In4GaAs5 in R-3m / r2SCAN / a-axis length: 3.961 Å / c-axis length: 48.91 Å / density: 6.772 g/cc / average nearest-neighbor distance ⟨d_NN⟩: 2.790 Å
AuNiSn in P-62m / PBEsol / formation energy: 0.00 eV atom⁻¹
HgCd₂Te₃ in I4/mmm / r2SCAN / formation energy: -0.28 eV atom⁻¹
Co3PtSe4S4 in C2/m / rVV10 / lowest ω_opt(Γ) (< 0 if imaginary): 81.75 cm⁻¹
Al₅InP₂As₄ in P3m1 / MS1 / hole eff. mass (directional harmonic avg.): 0.289 m_e
PtCu₃RuTa in Cm, Cm order with 42% unlike pairs / BLYP (remark: doubtful: it includes the strain energy of another functional's geometry) / total energy with respect to the R3m-ordered phase: -0.055 meV per atom
Sr₂SI₂ in R3̄m / r2SCAN+D3(BJ) / bulk modulus K: 19 GPa
TaWIr6 in P-6m2 / PBEsol / cell volume per atom: 14.5 Å3/atom
Co2PtNi in Pmmm / LDA / computed VBM–CBM gap: 0.00 eV
double perovskite TaAlSr₂O₆ in Fm3̄m, +1.5% biaxial strain in the (110) plane, other dimensions held / r2SCAN (remark: doubtful) / hole eff. mass (directional harmonic avg.): 1.166 m_e
TiTa₂Si₂C₅ in P3m1, at 15 GPa / r2SCAN / electronic DOS in a window of about ±0.2 eV centered on the Fermi energy: 0.323 states/eV per atom
Pd₄Co₄Mn in I4/mmm / LDA / electronic DOS in a window of about ±0.2 eV centered on the Fermi energy: 1.067 states/eV per atom / spin polarisation near the Fermi level: -51.27 % / largest on-site spin moment: 3.296 Bohr magnetons
CuNb₂ in P6₃/mmc, at 5 GPa / PBEsol / electronic DOS in a window of about ±0.2 eV centered on the Fermi energy: 0.873 states/eV per atom
C₁₀H₂₄P₂O₄ in C2/m / mBEEF (remark: doubtful) / hole eff. mass (directional harmonic avg.): 2.784 m_e
InSeS in C2/m / rVV10 / hole eff. mass (directional harmonic avg.): 0.411 m_e / G_VRH: 21.30 GPa / VRH Young's modulus: 55.15 GPa / Poisson's ratio from the Hill-averaged bulk and shear moduli: 0.294
SnCdAsSb in Cc, -1% uniaxial strain along [001] / optPBE-vdW / elastic strain energy: 0.557 meV per atom / tension-positive uniaxial stress: -0.507 GPa
SnSiO4 in P321 / r2SCAN / average electron effective mass: 0.69 m_e
SO₃ in P4̄2₁c / TPSSh / computed VBM–CBM gap: 6.97 eV
NiO₂ in Fm3̄m / LDA (remark: doubtful: it includes the strain energy of another functional's geometry) / E − E(P3̄m1): 411.8 meV per atom
Sn₂NbS₃Se₃ in R3 / rev-vdW-DF2 / cell volume per atom: 24.5 Å3/atom
Ni₂PdCo₃ in Amm2 / EAM (force field) / bulk modulus K: 167 GPa
WC in P6₃/mmc, on the lattice of WN / r2SCAN / electronic DOS in a window of about ±0.2 eV centered on the Fermi energy: 0.266 states/eV per atom
InCu₄Pd in F4̄3m / r2SCAN / formation energy: -0.11 eV atom⁻¹
Fe₂BeSi in P4/mmm / PBEsol / magnetic moment per atom: 0.29 μB/atom